clean TiO$_2$(110) (rutile), reaction Ti* + 2 AlCl3(g) → [2 Al in Ti's place, with 2 Cl adsorbed]* + TiCl4(g) at a top Ti atom (originally bonded to 5 O), periodic surface cell, 1.15 nm² in area by RPBE//r2SCAN+rVV10 (remark: not checked against measurements; sensitive to the slab's thickness; the new atom lies far from the old one's site) -> energy change of the conversion reaction -2.37 eV
bare bixbyite Y$_2$O$_3$(111) surface, reaction Y* + ZrCl4(g) → [1 Zr in Y's place, with 1 Cl adsorbed]* + YCl3(g) at a top Y atom (originally bonded to 5 O), periodic surface cell, 1.94 nm² in area by rev-vdW-DF2//r2SCAN+rVV10 (remark: not checked against measurements) -> energy change of the conversion reaction -1.68 eV
clean β-Ga$_2$O$_3$(010), reaction Ga* + BBr3(g) → [1 B in Ga's place]* + GaBr3(g) at a top Ga atom (originally bonded to 3 O), periodic surface cell, 1.37 nm² in area by HSE06-D3(BJ)//r2SCAN+rVV10 (remark: not checked against measurements; the surface is metastable, as it has a lower form) -> energy change of the conversion reaction -3.06 eV
bare bixbyite In$_2$O$_3$(111) surface, reaction In* + TiCl4(g) → [1 Ti in In's place, with 1 Cl adsorbed]* + InCl3(g) at a top In atom (originally bonded to 5 O), periodic surface cell, 1.78 nm² in area by r2SCAN+rVV10 (remark: not checked against measurements) -> energy change of the conversion reaction -1.81 eV
bare a-HfO$_2$, reaction Hf* + SiCl4(g) → [1 Si in Hf's place]* + HfCl4(g) at a top Hf atom (originally bonded to 5 O), periodic surface cell, 1.19 nm² in area by rev-vdW-DF2//r2SCAN+rVV10 (remark: not checked against measurements; one patch of a glass that a learned potential made) -> energy change of the conversion reaction -0.12 eV
unfunctionalized hexagonal La$_2$O$_3$(0001), reaction La* + Al(CH3)3(g) → [1 Al in La's place]* + La(CH3)3(g) at a top La atom (originally bonded to 6 O), periodic surface cell, 1.20 nm² in area by rev-vdW-DF2//r2SCAN+rVV10 (remark: not checked against measurements) -> energy change of the conversion reaction 3.97 eV
bare a-Al$_2$O$_3$, reaction Al* + WCl6(g) → [1 W in Al's place, with 3 Cl adsorbed]* + AlCl3(g) at a top Al atom (originally bonded to 3 O), periodic surface cell, 1.11 nm² in area by ωB97M-V//r2SCAN+rVV10 (remark: not checked against measurements; one patch of a glass that a learned potential made) -> energy change of the conversion reaction -3.06 eV
clean wurtzite ZnO(10$\bar{1}$0) surface, reaction Zn* + SnCl4(g) → [1 Sn in Zn's place, with 2 Cl adsorbed]* + ZnCl2(g) at a top Zn atom (originally bonded to 3 O), periodic surface cell, 1.34 nm² in area by RPBE//r2SCAN+rVV10 (remark: not checked against measurements) -> energy change of the conversion reaction -1.10 eV
bare α-Fe2O3(01-12), reaction Fe* + SiCl4(g) → [1 Si in Fe's place, with 1 Cl adsorbed]* + FeCl3(g) at a top Fe atom (originally bonded to 5 O), 1.35 nm² cell by RPBE//r2SCAN+rVV10 (remark: not checked against measurements; a state may be metastable) -> energy change of the conversion reaction -0.43 eV
bare bixbyite Sc$_2$O$_3$(111) surface, reaction Sc* + SiCl4(g) → [1 Si in Sc's place, with 1 Cl adsorbed]* + ScCl3(g) at a top Sc atom (originally bonded to 5 O), periodic surface cell, 1.67 nm² in area by ωB97M-V//r2SCAN+rVV10 (remark: not checked against measurements) -> energy change of the conversion reaction -1.22 eV
clean MgO(100) slab, reaction Mg* + Ga(CH3)3(g) → [1 Ga in Mg's place, with 1 CH3 adsorbed]* + Mg(CH3)2(g) at a top Mg atom (originally bonded to 5 O), periodic surface cell, 1.41 nm² in area by HSE06-D3(BJ)//r2SCAN+rVV10 (remark: not checked against measurements) -> energy change of the conversion reaction 2.85 eV
clean Cr$_2$O$_3$(01$\bar{1}$2) slab, reaction Cr* + Al(CH3)3(g) → [1 Al in Cr's place]* + Cr(CH3)3(g) at a top Cr atom (originally bonded to 5 O), periodic surface cell, 1.32 nm² in area by RPBE//r2SCAN+rVV10 (remark: not checked against measurements) -> energy change of the conversion reaction 0.24 eV